## Cu1 N1 Ti2 Zr1 (P4/mmm, no. 123)
DFT (r2SCAN) results
volume: 15 Å³ per atom

## Ir1 Si5 Ti2 (C222, no. 21)
rSCAN results
volume: 14 Å³ per atom

## Al4 Lu3 Y1 (Im$\bar{3}$m, no. 229)
DFT (PBEsol) results
volume: 21 Å³ per atom

## Al1 In2 P1 Sb2 (P1, no. 1)
r2SCAN0+SOC results
volume: 29 Å³ per atom

## Ti2SnN (P63/mmc)
r2SCAN+SOC results
volume: 14 Å³ per atom

## B2 In1 Nb4 P1 (P$\bar{6}$m2, no. 187)
optB88-vdW results
volume: 16 Å³ per atom

## W4Nb3Mo (Cm)
DFT-LDA results
volume: 16 Å³ per atom

## ordered In$_{0.5}$Al$_{0.5}$S (C2/c, no. 15)
DFT (r2SCAN) results
volume: 25 Å³ per atom

## Cu1 Ti5 (Cmmm, no. 65)
optB88-vdW results
volume: 16 Å³ per atom

## In2 Rh1 Sc3 (P4/mmm, no. 123)
DFT (PBEsol) results
volume: 20 Å³ per atom

## O1 Te3 Zn4 (P$\bar{4}$3m, no. 215), ε$_{biax}$ = -1.5% in the (001) plane
PET-OMAD-S (machine-learned potential) results
volume: 23 Å³ per atom

## Bi1 Li2 O6 Ta1 (R3, no. 146), ε$_{biax}$ = +1.5% in the (0001) plane
MS1 results
volume: 11 Å³ per atom

## Ca1 O3 (Aea2, no. 41), ε$_{biax}$ = +1.5% in the (001) plane
DFT (PBEsol) results
volume: 12 Å³ per atom

## As1 Ba1 Sb1 (Amm2, no. 38), under 4.5 GPa pressure
vdW-DF results
volume: 32 Å³ per atom

## Al2 B1 (R$\bar{3}$m, no. 166)
DFT (PBEsol) results
volume: 13 Å³ per atom

## Mg3STe2 (P-3m1)
PET-OMAD-S+D3(BJ) (machine-learned potential) results
volume: 22 Å³ per atom

## In2AlGaB2P6 (P1)
DFT (PBEsol) results
volume: 18 Å³ per atom

## As4 B2 Ga1 In1 (Amm2, no. 38)
DFT-LDA results
volume: 19 Å³ per atom

## Hf1 Ru2 Sb1 (P4/mmm, no. 123)
DFT (r2SCAN) results
volume: 17 Å³ per atom

## In2 Li2 Se3 Te1 (C2, no. 5)
r2SCAN+D3(BJ)-ATM results
volume: 27 Å³ per atom

## Al3 Ir1 La1 (I4mm, no. 107)
hybrid DFT (HSE06) results
volume: 20 Å³ per atom

## Mg1 Nb2 Si2 (P4/mbm, no. 127)
hybrid DFT (HSE06) results
volume: 16 Å³ per atom

## S2 Sn1 (R$\bar{3}$m, no. 166), ε$_{biax}$ = -1.6% in the (0001) plane
rVV10 results
volume: 23 Å³ per atom

## Pt1 S2 Se2 Ti1 (P$\bar{3}$m1, no. 164), under 6 GPa pressure
HSE06+D3(BJ) results
volume: 17 Å³ per atom

## Cd1 Hg2 Te3 (Imm2, no. 44)
PET-OMAD-S (machine-learned potential) results
volume: 35 Å³ per atom

## PNO (I212121), +2% biaxial strain in the (010) plane
hybrid DFT (HSE06) results
volume: 13 Å³ per atom

## Rb2LiBi (Cmcm)
DFT (r2SCAN) results
volume: 42 Å³ per atom

## In1 Mg1 N2 V4 (P$\bar{6}$m2, no. 187)
MS-B86bl results
volume: 13 Å³ per atom

## MgSeO4 (Pmn21)
PET-OMAD-S (machine-learned potential) results
volume: 12 Å³ per atom

## BaTiF6 (Fm-3m)
hybrid DFT (HSE06) results
volume: 22 Å³ per atom

## Be2 S3 Te1 Zn2 (Pm, no. 6)
SevenNet-l3i5+D3(BJ) (machine-learned potential) results
volume: 19 Å³ per atom

## SrTi2N3 (Immm)
DFT (r2SCAN) results
volume: 13 Å³ per atom